According to HSE06 on r2SCAN geometries, an In atom (bonded to 5 O; 3.90 Å from the defect) at an O vacancy (charge +2; the missing O was bonded to 1 In, 1 Ga and 2 Zn; nearest metals Zn at 2.2 Å, Zn at 2.4 Å, In at 2.4 Å, Ga at 3.0 Å and In at 3.6 Å) in amorphous InGaZnO<sub>4</sub> (remark: such values missed their lab check, which had only other elements; a learned potential made the glass; includes a lasting rearrangement of the glass) has a ¹¹⁵In NMR quadrupolar coupling parameter C_Q of -165 MHz.